Simulation summary

Formula, Symmetry, Method, Magnetization M [μ_B/atom]
ZrIBr2, C2/m, HSEsol, 0.0